[DFT (LDA)] ScInN2 (11-20) (R-3m, rhombohedral), 8.2 Å film: IP = 4.06 eV
[DFT (PBEsol)] ZrO2 (P42/nmc), (100) surface, 5.3 Å film: IP = 4.66 eV
[DFT (PBEsol)] AsI3, sheet: IP = 6.15 eV
[revPBE+D3(BJ)] corundum-type In2O3 (R-3c), (0001) surface, 7.3 Å film: IP = 6.63 eV; vs experiment: In2O3 (Ia-3): ionisation energy 8.15 eV
[DFT (PBEsol)] Ga2AlP3 (100) (I-4m2, tetragonal), 5.8 Å film: IP = 5.50 eV
[DFT (PBEsol)] MgZn2S3 (11-20) (R3m, rhombohedral), 3.8 Å film: IP = 6.44 eV
[hybrid DFT (HSE06)] Al2InGa3Sb6 (10-10) (P31m, trigonal), 19.7 Å film: IP = 4.93 eV
[r²SCAN+rVV10] Pb2SnSeTe2 (P-3m1), (10-10) surface, 15.7 Å film: IP = 4.49 eV
[r²SCAN+D4] wurtzite AlP (10-10) (P63mc, hexagonal), 13.4 Å film: IP = 5.90 eV
[PBE+D3] beta-InSe, ultrathin sheet, 1 layer: IP = 6.00 eV
[DFT (r2SCAN)] AlBN2 (010) (Pmc21, orthorhombic), 5.0 Å film: IP = 6.31 eV
[DFT (PBE)] MgCd4Se5 (11-20) (R3m, rhombohedral), 6.5 Å film: IP = 5.72 eV